Compound; System; Theory; Remark; Result
a free-standing (110) film of 12 cation layers cut from cubic (Fm-3m) ZrO2; bare, held to its symmetry; one-shot HSE06 on r2SCAN+rVV10 orbitals and geometries; "not checked against measurements; keeps its phase only while its symmetry is held; the k-mesh can miss a band edge"; "ionisation energy (mean of both faces) 5.95 eV; electron affinity (mean of both faces) 1.33 eV; computed band gap (counting any surface states) 4.6 eV"
isolated slab with 7 metal-atom layers built from bulk P21/c HfO2 in the (001) orientation; clean surface; one-shot HSE06 on r2SCAN+rVV10 orbitals and geometries; "this method missed its lab check; the k-mesh can miss a band edge"; ionisation energy (from the bulk band edge, mean of both faces) 8.50 eV
a free-standing (-101) film of 16 cation layers cut from monoclinic (P21/c) Hf0.5Zr0.5O2; Hf and Zr in alternate planes, bare; r2SCAN+rVV10; "the same calculation in HSE06 missed its lab check; the k-mesh can miss a band edge"; ionisation energy (from the bulk band edge, mean of both faces) 6.88 eV
isolated TiO2(101) slab of 4 cation layers cleaved from bulk anatase (I41/amd); 5 adsorbed H2O per face in a 2×1 cell (39 Å²); one-shot HSE06 on r2SCAN+rVV10 orbitals and geometries; "this method missed its lab check; some molecules are loosely bound and turn easily; sensitive to the arrangement of H; the k-mesh can miss a band edge"; ionisation energy (from the bulk band edge, mean of both faces) 7.64 eV
isolated slab with 6 metal-atom layers built from bulk P21/c HfO2 in the (-111) orientation; 2×1 cell, bare, doped with 1 Si for Hf per 87 Å² cell, dopants in the second cation layer; one-shot HSE06 on r2SCAN+rVV10 orbitals and geometries; "not checked against measurements; the k-mesh can miss a band edge"; "ionisation energy (face near the dopants) 7.55 eV; ionisation energy (far face) 7.60 eV; electron affinity (face near the dopants) 2.12 eV; electron affinity (far face) 2.18 eV; computed band gap (counting any surface states) 5.4 eV"